Computed values

half-Heusler YAuSn, H interstitial by a hydrogen-like model (on r2SCAN's band mass) (remark: a hydrogen-like estimate) → acceptor charge transition level referenced to the VBM 0.02 eV, depth of the deepest CTL from the closest band edge 0.02 eV
Al2CS in I-42d, no. 122, N on the S site by r2SCAN, against HSE06's band edges → acceptor charge transition level referenced to the VBM 0.51 eV, depth of the deepest CTL from the closest band edge 0.51 eV, photon energy ħω_max at the maximum of the defect emission band 1.68 eV, classical capture barrier 2.14 eV
In3AlAs4 in P-43m, no. 215, Mn on the In site by r2SCAN+rVV10, against HSE06's band edges → acceptor charge transition level referenced to the VBM 0.30 eV, depth of the deepest CTL from the closest band edge 0.30 eV, photon energy ħω_max at the maximum of the defect emission band 0.58 eV, classical capture barrier 0.57 eV
SnGeTe2 in Pm, no. 6, As on the Te site by a hydrogen-like model (on r2SCAN+rVV10's band mass) (remark: a hydrogen-like estimate) → acceptor charge transition level referenced to the VBM 0.00 eV, depth of the deepest CTL from the closest band edge 0.00 eV
CaSi2B2O8 in Pnma, interstitial Ar by r2SCAN, against HSE06's band edges → acceptor charge transition level referenced to the VBM 6.88 eV, depth of the deepest CTL from the closest band edge 0.80 eV
stannite CuZn2InS4, Fe on the In site by r2SCAN, against HSE06's band edges → acceptor charge transition level referenced to the VBM 1.32 eV, depth of the deepest CTL from the closest band edge 0.72 eV, photon energy ħω_max at the maximum of the defect emission band 1.15 eV, classical capture barrier 1.93 eV
GaAlSb2 in R3m, Mg on Ga's site by a hydrogen-like model (on r2SCAN's band mass) (remark: a hydrogen-like estimate) → acceptor charge transition level referenced to the VBM 0.03 eV, depth of the deepest CTL from the closest band edge 0.03 eV
SbS2 in C2/m, Ir on Sb's site by r2SCAN+rVV10, against HSE06's band edges → acceptor charge transition level referenced to the VBM 1.03 eV, depth of the deepest CTL from the closest band edge 0.69 eV
Ge4SeS3 in P-1, no. 2, Mn on the Ge site by r2SCAN+rVV10, against HSE06's band edges → acceptor charge transition level referenced to the VBM 1.36 eV, depth of the deepest CTL from the closest band edge 0.27 eV
CdZnTe2 in I-42d, Na on Zn's site by a hydrogen-like model (on r2SCAN+rVV10's band mass) (remark: a hydrogen-like estimate) → acceptor charge transition level referenced to the VBM 0.05 eV, depth of the deepest CTL from the closest band edge 0.05 eV
Sm2MgPdO6 in P21/c, no. 14, Li on the Mg site by r2SCAN, against HSE06's band edges (remark: 4f levels left out) → acceptor charge transition level referenced to the VBM 0.42 eV, depth of the deepest CTL from the closest band edge 0.42 eV
gallium orthotantalate in Pnc2, no. 30, Cd on the Ga site by r2SCAN, against HSE06's band edges → acceptor charge transition level referenced to the VBM 1.14 eV, depth of the deepest CTL from the closest band edge 1.14 eV
Zn5Te4Se in P3m1, no. 156, Na on the Zn site by a hydrogen-like model (on r2SCAN+rVV10's band mass) (remark: a hydrogen-like estimate) → acceptor charge transition level referenced to the VBM 0.10 eV, depth of the deepest CTL from the closest band edge 0.10 eV
zinc orthosilicate phase II, Li on the Zn site by r2SCAN, against HSE06's band edges → acceptor charge transition level referenced to the VBM 1.37 eV, depth of the deepest CTL from the closest band edge 1.37 eV
MgZn3Se4 in P-43m, no. 215, Ag on the Mg site by r2SCAN, against HSE06's band edges → acceptor charge transition level referenced to the VBM 0.92 eV, depth of the deepest CTL from the closest band edge 0.92 eV
MgCdSi2P4 in I-4, no. 82, O interstitial by r2SCAN, against HSE06's band edges → acceptor charge transition level referenced to the VBM 1.94 eV, depth of the deepest CTL from the closest band edge 0.17 eV